First-principles data

compound	symmetry	functional	remark	ΔH<sub>f</sub> [eV atom⁻¹]
CCa<sub>3</sub>Te	No. 221	PBEsol	-	-0.56
C<sub>2</sub>PbTl<sub>2</sub>	No. 164	LDA	doubtful: it includes the strain energy of another functional's geometry	1.57
Au2InAl3	Fmm2	MACE-MPA-0 (machine-learned potential)	-	-0.15
ZrNbSi2	Pmc21	PBE	-	-0.74
AuIn<sub>2</sub>Sn<sub>2</sub>	No. 107	PBEsol	-	-0.05
PbVS3	P63/mmc	PW91	doubtful: it includes the strain energy of another functional's geometry	-0.56
ordered Ru<sub>2</sub>Ge<sub>0.5</sub>Si<sub>0.5</sub>	No. 187	PBE	-	-0.02
Ag<sub>2</sub>F<sub>14</sub>MnSn<sub>2</sub>	No. 12	PBE+U	-	-2.39
Ge2BiSbTe5	R3m	PET-OMat-S (machine-learned potential)	doubtful: it includes the strain energy of another functional's geometry	-0.12
Au3NbSe4	P-43m	PBE	-	-0.37
Cu<sub>3</sub>Ni<sub>3</sub>Sb<sub>2</sub>	No. 25	LAK	doubtful: it includes the strain energy of another functional's geometry	0.10
Fe<sub>2</sub>O<sub>8</sub>Sb<sub>2</sub>Sr<sub>2</sub>Zn	No. 139	optB88-vdW	doubtful: it includes the strain energy of another functional's geometry	-1.84